{"formula": "ZrSi0.5Ge0.5", "sg": "Pnma", "case": "random substitutional alloy", "xc": "r²SCAN", "mixing energy [meV/atom]": 5.9, "interaction parameter [eV per shared site]": 0.047, "density [g/cm³]": 6.45, "volume above Vegard's law [%]": -0.1}